Computed values

| crystal | space group | method | remark | result |
|---|---|---|---|---|
| tetragonal ZnAl2Se4(100)/SiO2(110) (I-42d), coincidence cell 2 | - | r2SCAN+rVV10 with HSE06 band edges | - | Ev(ZnAl2Se4) - Ev(SiO2) 2.75 eV; Ec(ZnAl2Se4) - Ec(SiO2) -1.85 eV |
| cubic V3Sn(110)/monoclinic CuAl(11-2) | - | r2SCAN+rVV10 | - | work of interfacial separation 4.41 J/m²; minimum atom–atom distance between film and substrate 2.53 Å; contact potential difference V_CPD -0.498 eV |
| Ge0.875Si0.125/In0.3125Al0.3125Ga0.375P0.875Sb0.125, coherently strained to (110)-oriented Ge | - | HSE06+SOC | this method failed a lab check: barrier for electrons | Ec(In0.3125Al0.3125Ga0.375P0.875Sb0.125) - Ec(Si0.125Ge0.875) 0.254 eV |
| Fm-3m TiN(100) on R-3m RbHoSe2(0001) | - | r2SCAN+rVV10 | this method failed a lab check: work of separation | work of interfacial separation 0.229 J/m² |
| cubic K2Se(110)/tetragonal MgAs4(103) | - | r2SCAN+rVV10 | - | work of interfacial separation 0.675 J/m²; minimum atom–atom distance between film and substrate 2.45 Å; interfacial dipole shift -2.26 eV |
| cubic CsF(100)/cubic SrS(100) | - | r2SCAN+rVV10 | - | work of interfacial separation 0.610 J/m²; minimum atom–atom distance between film and substrate 2.64 Å; interfacial dipole shift -2.31 eV |
| OsRe/a-HfO2 | - | r2SCAN | a learned potential made the glass; this method failed a lab check: effective work function on HfO₂ | Φm,eff 4.23 eV |
| AsIn3P2(3 3 -1) | Cc, #9 | r2SCAN+rVV10 | - | specific surface energy 0.79 J/m² |